| crystal | symmetry | case | experimental value | theory | bulk modulus B [GPa] |
|---|---|---|---|---|---|
| rhombohedral iron aluminum carbide (FeAl₃C₃) | R3m, rhombohedral | - | - | DFT-r2SCAN | 161 |
| orthorhombic lead bismuth magnesium oxide (PbBi₂MgO₈) | Imm2, orthorhombic | - | - | DFT-r2SCAN | 137 |
| triclinic Al₂Zr₃P₈O₂₄F₁₀ | P1̄, triclinic | - | - | r2SCAN+rVV10 | 26 |
| rhombohedral manganese tin oxide (MnSnO₃) | R3c, rhombohedral | - | MnSnO3 (perovskite, Pnma): bulk modulus = 196 GPa (powder, isothermal, high-pressure phase, extrapolated to zero pressure, K' assumed 4, diamond anvil cell XRD) | r2SCAN+U | 180 |
| orthorhombic CrMn₂SiC | Cmcm, orthorhombic | - | - | DFT-PBEsol | 247 |
| orthorhombic cobalt palladium phosphide (CoPdP) | Pnma, orthorhombic | - | - | DFT-r2SCAN | 202 |
| orthorhombic barium niobium molybdenum oxide (Ba₃Nb₂Mo₂O₁₂) | Fdd2, orthorhombic | - | - | DFT-r2SCAN | 172 |
| hexagonal TiWFe₃Be intermetallic | P6₃mc, hexagonal | - | - | DFT-r2SCAN | 193 |
| monoclinic manganese vanadium oxide (Mn₂VO₅) | C2/c, monoclinic | - | - | r2SCAN+U | 113 |
| monoclinic titanium vanadium oxide (Ti₂VO₆) | P2₁/c, monoclinic | - | - | r2SCAN+U | 212 |
| Sr2MoO4 | I4/mmm | - | - | r2SCAN+U | 138 |
| orthorhombic iron cobalt nickel boride (Fe₂CoNi₃B₃) | Fmmm, orthorhombic | - | - | DFT-r2SCAN | 259 |
| Ta2ReOs3Al2 | Pn-3m | - | - | DFT-r2SCAN | 285 |
| blossite (Cu₂V₂O₇) | - | - | Cu2V2O7 (phase not stated): bulk modulus = 64 GPa | DFT-r2SCAN | 81 |
| BaIrO4 | P1 | - | - | DFT-r2SCAN | 95 |
| TiVMnC | I4mm | - | - | DFT-r2SCAN | 145 |
| tetragonal barium zirconium molybdenum oxide (Ba₂ZrMoO₆) | P4/mmm, tetragonal | - | - | r2SCAN+U | 168 |
| tetragonal yttrium iron nickel germanide (Y₃Fe₄Ni₂Ge₆) | I4/mmm, tetragonal | - | - | DFT-PBEsol | 134 |
| PtGe2 | Fm-3m | no spin | - | DFT-r2SCAN | 130 |
| rhombohedral lithium nickel iridium oxide (LiNi₂IrO₆) | R3, rhombohedral | - | - | DFT-r2SCAN | 147 |
| Y2MnCoSi2 | P21/m | - | - | DFT-r2SCAN | 92 |
| orthorhombic calcium tin sulfide (Ca₂SnS₄) | Pmn2₁, orthorhombic | - | - | r2SCAN+rVV10 | 38 |
| rhombohedral Ta₆Co₆Al intermetallic | R3̄m, rhombohedral | - | - | DFT-r2SCAN | 197 |
| orthorhombic YNiSn₃ intermetallic | Pbcm, orthorhombic | - | - | DFT-r2SCAN | 76 |
| hexagonal Pd₃Au₅ intermetallic | P6̄m2, hexagonal | - | - | DFT-r2SCAN | 166 |
| Suzuki phase Li₆MgF₈ | - | - | - | DFT-r2SCAN | 62 |
| monoclinic hafnium titanium carbide (Hf₂Ti₂C₃) | C2/m, monoclinic | - | - | DFT-r2SCAN | 195 |
| NaCa5Ni4O12 | C2 | - | - | r2SCAN+U | 126 |
| monoclinic VB₂O₄ | P2₁, monoclinic | - | - | r2SCAN+U | 186 |
| orthorhombic Mg₃FeRu₃Sb₂TeO₂₀ | Cmm2, orthorhombic | - | - | DFT-r2SCAN | 172 |
| monoclinic scandium titanium nitride (ScTi₅N₆) | C2/m, monoclinic | - | - | DFT-r2SCAN | 281 |
| monoclinic lead copper oxide (PbCu₂O₂) | C2/c, monoclinic | - | - | DFT-r2SCAN | 59 |